When the calcium-zirconium pair (Ca_Hf–Zr_Hf) in m-HfO2 (charge -1, spin 1/2, about C1 symmetry, nucleus: Hf with 7 O at 2.03 to 2.34 Å, 2.04 Å from the atom with the most spin) is calculated with HSE06 (remark: this charge is never the stable one; the isotropic part lacks core polarization), the ¹⁷⁷Hf principal hyperfine coupling constant (smallest in magnitude) is -24.6 MHz, the intermediate-magnitude principal value of the ¹⁷⁷Hf hyperfine tensor is -26.3 MHz and the hafnium-177 hyperfine interaction tensor eigenvalue farthest from zero is -28.6 MHz.